Relaxed structures from a DFT study of Ge on Ga's site at the Ga core of the perfect 60° dislocation in GaAs (F-43m)

They can include metastable forms and reference structures, such as a clean host or a free molecule. Learned potentials proposed many of the starting structures, and made any amorphous part.

The defect in the dipole's cell (As288Ga287Ge, charge -1), relaxed in r2SCAN:
576
Lattice="18.9511 -19.7375 -0.8986 22.6495 19.7375 0.508 0 0 16.0337" pbc="T T T"
As 24.814 -0.429 -0.231
As 23.017 -3.708 0.006
Ga 18.336 -2.881 -0.004
Ga 25.323 -2.868 0.005
Ga 23.183 -6.17 0.138
As 16.099 -3.756 0.085
As 20.648 -16.858 0.208
Ga 23.027 -16.025 0.206
As 23.191 -13.559 0.234
As 25.607 -10.277 0.228
Ga 20.931 -9.45 0.22
As 20.875 -6.991 0.16
As 27.958 -6.922 0.203
Ga 16.266 -6.196 0.222
As 30.346 -3.439 0.174
Ga 16.138 -16.03 0.265
As 16.282 -13.577 0.326
Ga 25.556 -12.766 0.252
Ga 18.587 -12.736 0.264
As 18.625 -10.282 0.265
Ga 27.953 -9.439 0.271
Ga 30.3 -5.989 0.28
Ga 14.066 -9.487 0.386
As 14.009 -7.064 0.39
Ga 11.645 -3.02 0.415
As 11.139 -0.646 0.382
As 11.775 -10.298 0.513
Ga 32.88 -2.754 0.488
Ga 9.474 -6.368 0.623
As 7.161 -7.048 0.729
As 9.471 -3.987 0.746
As 40.442 -0.435 0.658
As 33.55 -0.335 0.71
Ga 35.946 0.426 0.667
As 36.482 2.857 0.834
Ga 5.169 -2.854 0.879
Ga 1.206 0.444 1.046
Ge 32.118 3.958 1.017
Ga 34.466 7.034 0.961
As 5.711 -0.44 1.073
Ga 8.135 0.331 1.067
As 8.823 2.742 1.137
As 32.124 6.36 1.07
As 29.876 3.117 1.175
Ga 29.807 10.284 1.17
Ga 11.359 3.45 1.271
As 11.316 6.001 1.253
Ga 13.651 6.923 1.334
Ga 27.544 7.096 1.264
As 13.658 9.443 1.279
As 27.514 9.51 1.271
Ga 25.327 13.596 1.347
Ga 25.448 3.744 1.415
As 18.405 6.15 1.412
As 25.306 6.19 1.36
Ga 20.709 6.983 1.409
As 20.668 9.444 1.381
Ga 16.001 10.27 1.353
Ga 22.969 10.285 1.358
As 23.026 12.741 1.384
As 16.064 12.757 1.355
Ga 18.422 13.555 1.399
As 25.502 16.046 1.423
As 14.445 -0.544 1.545
As 16.255 2.833 1.468
As 23.213 2.861 1.509
Ga 18.557 3.685 1.496
As 18.627 16.018 1.455
Ga 20.998 16.866 1.468
As 21.36 -0.441 1.749
Ga 16.675 0.386 1.669
Ga 23.614 0.419 1.732
As 28.273 -0.349 1.769
As 19.52 -3.716 2.022
Ga 21.797 -2.881 1.981
Ga 30.298 0.857 1.988
As 26.61 -3.65 2.052
Ga 14.933 -2.928 2.071
Ga 28.962 -2.762 2.113
Ga 19.541 -16.02 2.221
Ga 22.043 -12.732 2.239
As 22.095 -10.267 2.226
Ga 24.426 -9.451 2.223
As 17.421 -7.012 2.226
As 24.391 -6.976 2.157
Ga 19.7 -6.17 2.156
Ga 26.719 -6.131 2.183
As 17.205 -16.881 2.258
As 19.713 -13.562 2.261
Ga 15.191 -12.726 2.345
As 29.12 -10.319 2.294
Ga 17.485 -9.457 2.274
As 31.477 -6.889 2.313
As 15.199 -10.293 2.375
Ga 12.871 -6.265 2.412
As 12.751 -3.853 2.398
Ga 10.64 -9.52 2.545
Ga 33.854 -6.124 2.455
As 34.023 -3.643 2.502
As 10.613 -7.123 2.599
Ga 36.457 -2.868 2.566
As 36.999 -0.438 2.667
Ga 39.369 0.419 2.672
Ga 32.571 0.684 2.735
Ga 6.072 -6.205 2.759
Ga 8.461 -3.094 2.793
Ga 35.48 3.794 2.845
As 6.159 -3.775 2.858
As 2.277 -0.412 3.045
As 33.173 3.067 2.982
As 35.544 6.213 2.95
As 9.05 -0.728 3.094
Ga 4.653 0.438 3.076
As 5.206 2.864 3.106
Ga 7.654 3.619 3.137
Ga 30.971 7.115 3.127
As 30.966 9.515 3.146
Ga 28.761 3.932 3.224
As 7.761 6.111 3.162
Ga 10.141 6.891 3.236
As 12.672 2.705 3.313
As 28.694 6.334 3.254
Ga 12.489 10.321 3.264
Ga 26.386 10.317 3.292
As 26.422 12.751 3.335
Ga 13.148 0.236 3.429
As 26.606 2.911 3.418
Ga 14.99 3.636 3.43
As 14.879 6.12 3.361
As 21.88 6.16 3.419
Ga 17.206 6.965 3.404
Ga 24.156 7.01 3.37
As 17.18 9.442 3.366
As 24.109 9.46 3.354
Ga 19.507 10.264 3.386
As 19.572 12.729 3.401
Ga 21.898 13.567 3.399
Ga 24.432 16.894 3.443
As 19.768 2.857 3.525
Ga 22.042 3.703 3.498
As 22.099 16.025 3.462
As 17.897 -0.446 3.72
Ga 20.158 0.41 3.713
Ga 27.047 0.488 3.728
As 24.816 -0.429 3.776
As 23.017 -3.708 4.014
Ga 18.337 -2.879 4.004
Ga 25.324 -2.868 4.014
Ga 23.183 -6.171 4.146
As 16.101 -3.753 4.093
As 20.647 -16.858 4.217
Ga 23.026 -16.025 4.215
As 23.191 -13.559 4.243
As 25.607 -10.277 4.237
Ga 20.93 -9.451 4.228
As 20.875 -6.991 4.168
As 27.958 -6.921 4.212
Ga 16.269 -6.192 4.231
As 30.345 -3.436 4.184
Ga 16.117 -16.031 4.269
As 16.278 -13.578 4.335
Ga 25.555 -12.766 4.26
Ga 18.583 -12.737 4.273
As 18.624 -10.283 4.273
Ga 27.953 -9.438 4.279
Ga 30.301 -5.987 4.288
Ga 14.071 -9.478 4.396
As 14.012 -7.057 4.398
Ga 11.645 -3.02 4.424
As 11.139 -0.646 4.392
As 11.786 -10.287 4.524
Ga 32.876 -2.735 4.495
Ga 9.474 -6.369 4.632
As 7.162 -7.051 4.736
As 40.439 -0.435 4.669
As 33.53 -0.308 4.718
Ga 35.933 0.434 4.676
As 9.471 -3.988 4.754
As 36.454 2.865 4.838
Ga 5.17 -2.854 4.888
Ga 32.109 3.977 5.04
Ga 34.446 7.046 4.979
As 5.712 -0.44 5.082
Ga 8.136 0.332 5.076
Ga 1.204 0.444 5.055
As 8.823 2.742 5.146
As 32.132 6.363 5.086
As 29.886 3.114 5.194
Ga 29.811 10.279 5.18
Ga 11.36 3.451 5.28
As 11.316 6.001 5.261
Ga 13.652 6.924 5.343
Ga 27.547 7.093 5.282
As 13.658 9.443 5.288
As 27.516 9.508 5.281
Ga 25.454 3.741 5.423
As 18.405 6.151 5.421
As 25.308 6.188 5.369
Ga 20.709 6.983 5.418
As 20.668 9.444 5.39
Ga 16.001 10.271 5.362
Ga 22.97 10.285 5.367
As 23.026 12.741 5.393
As 16.064 12.758 5.364
Ga 18.422 13.557 5.408
Ga 25.327 13.596 5.356
As 25.503 16.046 5.432
As 16.255 2.834 5.476
As 23.216 2.861 5.515
Ga 18.557 3.685 5.505
As 18.626 16.02 5.465
Ga 20.997 16.866 5.477
As 14.446 -0.543 5.554
Ga 16.675 0.387 5.678
Ga 23.616 0.419 5.741
As 21.361 -0.441 5.757
As 28.27 -0.36 5.78
As 19.521 -3.716 6.03
Ga 21.798 -2.881 5.989
Ga 30.285 0.866 6.004
As 26.606 -3.656 6.061
Ga 14.934 -2.927 6.08
Ga 28.955 -2.767 6.122
Ga 19.533 -16.021 6.227
Ga 22.041 -12.733 6.247
As 22.093 -10.269 6.234
Ga 24.425 -9.453 6.231
As 17.421 -7.012 6.234
As 24.389 -6.978 6.166
Ga 19.7 -6.17 6.164
Ga 26.717 -6.135 6.191
As 17.194 -16.88 6.262
As 19.71 -13.563 6.269
As 29.12 -10.318 6.302
Ga 17.485 -9.458 6.283
As 31.477 -6.887 6.321
Ga 15.182 -12.728 6.355
As 15.2 -10.294 6.384
Ga 12.871 -6.263 6.421
As 12.751 -3.852 6.407
Ga 33.853 -6.117 6.462
As 34.02 -3.634 6.507
Ga 10.638 -9.519 6.552
As 10.614 -7.122 6.608
Ga 36.454 -2.863 6.574
As 36.989 -0.432 6.676
Ga 39.361 0.421 6.68
Ga 6.073 -6.206 6.766
Ga 8.462 -3.093 6.802
Ga 32.563 0.709 6.764
As 6.16 -3.776 6.866
Ga 35.457 3.782 6.871
As 33.168 3.07 6.989
As 35.54 6.206 6.956
As 9.05 -0.728 7.104
As 2.276 -0.412 7.054
Ga 4.652 0.437 7.085
As 5.205 2.864 7.115
Ga 7.653 3.619 7.146
Ga 30.984 7.12 7.116
Ga 28.759 3.914 7.213
As 7.761 6.111 7.17
Ga 10.141 6.891 7.245
As 30.964 9.52 7.162
As 12.673 2.705 7.322
As 28.707 6.323 7.261
Ga 12.489 10.322 7.272
Ga 26.388 10.316 7.301
As 26.423 12.75 7.344
Ga 13.149 0.237 7.438
As 26.598 2.912 7.434
Ga 14.991 3.636 7.439
As 14.879 6.121 7.37
As 21.881 6.159 7.427
Ga 17.206 6.966 7.412
Ga 24.157 7.009 7.378
As 17.18 9.442 7.374
As 24.111 9.458 7.363
Ga 19.507 10.264 7.394
As 19.572 12.73 7.41
Ga 21.898 13.568 7.407
As 19.769 2.857 7.532
Ga 22.044 3.703 7.505
As 22.099 16.025 7.471
Ga 24.432 16.895 7.452
As 17.898 -0.446 7.729
Ga 20.158 0.41 7.722
Ga 27.046 0.49 7.735
As 24.817 -0.431 7.786
As 23.016 -3.709 8.022
Ga 18.338 -2.879 8.013
Ga 25.323 -2.87 8.022
As 16.101 -3.753 8.101
As 20.641 -16.857 8.224
Ga 23.022 -16.025 8.222
As 25.607 -10.277 8.245
Ga 20.929 -9.451 8.237
As 20.874 -6.991 8.176
As 27.958 -6.922 8.22
Ga 16.269 -6.192 8.239
Ga 23.182 -6.172 8.154
As 30.343 -3.437 8.193
Ga 16.12 -16.033 8.283
As 16.278 -13.579 8.343
As 23.19 -13.559 8.251
Ga 25.555 -12.767 8.268
Ga 18.581 -12.738 8.281
As 18.624 -10.283 8.282
Ga 27.953 -9.439 8.287
Ga 30.3 -5.987 8.296
Ga 14.069 -9.479 8.403
As 14.013 -7.058 8.406
Ga 11.646 -3.019 8.433
As 11.14 -0.646 8.399
As 11.786 -10.29 8.53
Ga 32.877 -2.738 8.508
Ga 9.474 -6.368 8.64
As 7.161 -7.047 8.747
As 40.436 -0.433 8.676
As 33.52 -0.316 8.733
Ga 35.923 0.437 8.689
As 9.472 -3.986 8.763
Ga 5.17 -2.856 8.897
As 36.463 2.864 8.853
Ga 32.127 3.961 9.033
Ga 34.441 7.042 8.98
As 5.71 -0.441 9.09
Ga 8.133 0.331 9.085
Ga 1.202 0.445 9.063
As 32.13 6.353 9.086
As 8.823 2.741 9.154
As 29.892 3.112 9.195
Ga 29.81 10.285 9.189
Ga 11.36 3.45 9.288
As 11.316 6.001 9.27
Ga 27.553 7.087 9.28
As 13.658 9.444 9.296
As 27.518 9.505 9.289
Ga 25.447 3.741 9.432
As 18.406 6.151 9.43
As 25.31 6.188 9.377
Ga 13.651 6.924 9.351
Ga 20.71 6.982 9.427
As 20.669 9.444 9.398
Ga 16.001 10.273 9.369
Ga 22.971 10.284 9.375
As 23.027 12.74 9.401
As 16.063 12.761 9.371
Ga 18.421 13.559 9.415
Ga 25.328 13.596 9.364
As 25.503 16.046 9.44
As 16.257 2.834 9.485
As 23.212 2.86 9.526
Ga 18.559 3.685 9.513
As 18.624 16.023 9.473
Ga 20.995 16.868 9.485
As 14.447 -0.543 9.562
Ga 16.676 0.387 9.687
Ga 23.616 0.418 9.748
As 21.36 -0.442 9.765
As 28.272 -0.359 9.789
As 19.52 -3.716 10.038
Ga 21.797 -2.882 9.998
Ga 30.28 0.875 10.04
As 26.605 -3.657 10.069
Ga 14.934 -2.927 10.088
Ga 28.954 -2.766 10.13
Ga 19.533 -16.021 10.239
As 22.093 -10.269 10.243
Ga 24.424 -9.454 10.24
As 17.421 -7.013 10.243
As 24.389 -6.979 10.174
Ga 19.7 -6.17 10.173
Ga 26.716 -6.135 10.2
As 17.195 -16.88 10.276
As 19.71 -13.563 10.277
Ga 22.041 -12.734 10.256
As 29.12 -10.319 10.31
Ga 17.485 -9.458 10.291
As 31.477 -6.888 10.33
Ga 15.182 -12.728 10.361
As 15.2 -10.295 10.391
Ga 12.871 -6.264 10.428
As 12.752 -3.853 10.416
Ga 33.853 -6.119 10.472
As 34.02 -3.637 10.519
Ga 10.638 -9.519 10.556
As 10.614 -7.122 10.616
Ga 36.453 -2.863 10.584
As 36.988 -0.432 10.684
Ga 39.36 0.421 10.688
Ga 6.073 -6.207 10.778
Ga 8.462 -3.093 10.81
Ga 32.564 0.707 10.783
As 6.16 -3.776 10.876
Ga 35.456 3.782 10.878
As 33.167 3.071 11.007
As 35.54 6.206 10.959
As 9.049 -0.727 11.111
As 2.276 -0.412 11.06
Ga 4.651 0.438 11.092
As 5.205 2.864 11.121
Ga 30.986 7.118 11.107
Ga 7.653 3.619 11.153
Ga 28.76 3.912 11.205
As 7.761 6.11 11.178
As 30.965 9.518 11.169
As 12.673 2.704 11.329
As 28.709 6.321 11.266
Ga 10.141 6.891 11.253
Ga 12.489 10.322 11.28
Ga 26.388 10.317 11.306
Ga 13.151 0.236 11.445
As 26.599 2.912 11.441
Ga 14.991 3.636 11.447
As 14.879 6.12 11.378
As 21.881 6.159 11.436
Ga 17.206 6.966 11.42
Ga 24.158 7.009 11.384
As 17.18 9.442 11.381
As 24.111 9.459 11.371
Ga 19.507 10.264 11.402
As 19.571 12.729 11.416
As 26.423 12.75 11.352
Ga 21.898 13.567 11.414
As 19.77 2.857 11.543
Ga 22.045 3.703 11.517
As 22.099 16.025 11.478
Ga 24.432 16.895 11.459
As 17.898 -0.446 11.737
Ga 20.158 0.41 11.73
Ga 27.043 0.49 11.741
As 24.816 -0.432 11.794
As 23.016 -3.709 12.031
Ga 18.338 -2.879 12.021
Ga 25.322 -2.87 12.03
As 16.101 -3.753 12.11
As 20.648 -16.858 12.232
Ga 23.026 -16.025 12.23
Ga 20.929 -9.451 12.245
As 20.874 -6.992 12.185
As 27.957 -6.923 12.229
Ga 16.269 -6.193 12.247
Ga 23.182 -6.172 12.163
As 30.343 -3.439 12.2
Ga 16.117 -16.032 12.297
As 16.279 -13.578 12.35
As 23.191 -13.559 12.259
Ga 25.555 -12.767 12.277
Ga 18.583 -12.738 12.289
As 18.624 -10.283 12.29
As 25.607 -10.277 12.254
Ga 27.953 -9.439 12.296
Ga 30.299 -5.988 12.305
Ga 14.071 -9.479 12.409
As 14.013 -7.058 12.415
Ga 11.647 -3.021 12.441
As 11.142 -0.648 12.405
As 11.786 -10.288 12.536
Ga 32.875 -2.738 12.519
Ga 9.474 -6.369 12.648
As 40.44 -0.435 12.681
Ga 35.927 0.435 12.7
As 7.163 -7.053 12.758
As 9.472 -3.988 12.771
As 33.525 -0.313 12.751
Ga 5.169 -2.854 12.904
As 36.454 2.865 12.867
Ga 32.111 3.971 13.029
Ga 34.445 7.045 12.981
As 5.708 -0.439 13.098
Ga 8.13 0.331 13.092
Ga 1.205 0.444 13.07
As 32.131 6.358 13.086
As 8.822 2.741 13.162
As 29.887 3.109 13.2
Ga 29.813 10.277 13.198
Ga 11.359 3.45 13.296
As 11.316 6 13.278
Ga 27.549 7.092 13.277
As 13.657 9.443 13.304
As 27.517 9.508 13.295
Ga 25.457 3.742 13.443
As 18.405 6.15 13.438
As 25.309 6.189 13.385
Ga 13.651 6.924 13.359
Ga 20.709 6.983 13.434
As 20.668 9.444 13.406
Ga 16.001 10.27 13.376
Ga 22.97 10.284 13.382
As 23.026 12.741 13.409
As 16.064 12.757 13.379
Ga 18.422 13.556 13.423
Ga 25.327 13.596 13.372
As 25.502 16.046 13.448
As 16.256 2.833 13.493
As 23.219 2.861 13.537
Ga 18.557 3.685 13.522
As 18.627 16.019 13.479
Ga 20.997 16.866 13.492
As 14.446 -0.544 13.57
Ga 16.675 0.386 13.695
As 21.36 -0.441 13.773
As 28.267 -0.363 13.796
Ga 23.616 0.419 13.756
As 19.52 -3.716 14.047
Ga 21.797 -2.881 14.006
Ga 30.271 0.87 14.042
As 26.606 -3.657 14.078
Ga 14.934 -2.928 14.097
Ga 28.955 -2.769 14.138
Ga 19.541 -16.021 14.244
Ga 24.425 -9.453 14.248
As 24.389 -6.979 14.183
Ga 19.7 -6.17 14.182
Ga 26.716 -6.136 14.208
As 17.206 -16.882 14.28
As 19.712 -13.562 14.285
Ga 22.043 -12.733 14.264
As 22.094 -10.268 14.251
As 29.119 -10.319 14.319
Ga 17.486 -9.457 14.3
As 17.421 -7.012 14.251
As 31.477 -6.889 14.338
Ga 15.192 -12.725 14.369
As 15.199 -10.293 14.4
Ga 12.871 -6.265 14.437
As 12.751 -3.854 14.425
Ga 33.854 -6.125 14.479
As 34.025 -3.645 14.523
Ga 10.641 -9.52 14.562
As 10.614 -7.123 14.625
Ga 36.457 -2.869 14.591
As 37.002 -0.439 14.687
Ga 39.37 0.419 14.695
Ga 6.072 -6.205 14.783
Ga 8.461 -3.093 14.818
Ga 32.54 0.68 14.804
As 6.159 -3.775 14.883
Ga 35.477 3.796 14.903
As 33.167 3.067 15.011
As 35.544 6.215 14.963
As 9.049 -0.728 15.117
As 2.276 -0.412 15.07
Ga 4.652 0.438 15.101
As 5.206 2.864 15.131
Ga 30.976 7.111 15.098
Ga 7.654 3.62 15.162
Ga 28.761 3.936 15.193
As 7.761 6.111 15.187
As 30.969 9.511 15.184
As 12.672 2.704 15.338
As 28.698 6.336 15.275
Ga 10.141 6.891 15.262
Ga 12.489 10.321 15.289
Ga 26.386 10.317 15.314
As 14.879 6.12 15.386
As 21.88 6.16 15.443
Ga 17.206 6.965 15.428
Ga 24.156 7.01 15.392
As 17.179 9.441 15.39
As 24.109 9.46 15.379
Ga 19.506 10.264 15.41
As 19.571 12.729 15.425
As 26.422 12.75 15.36
Ga 21.898 13.567 15.423
Ga 13.148 0.236 15.453
As 19.768 2.856 15.55
As 26.612 2.913 15.458
Ga 14.99 3.636 15.455
Ga 22.042 3.703 15.523
As 22.099 16.025 15.487
Ga 24.432 16.894 15.468
As 17.897 -0.447 15.746
Ga 20.157 0.409 15.738
Ga 27.043 0.488 15.749
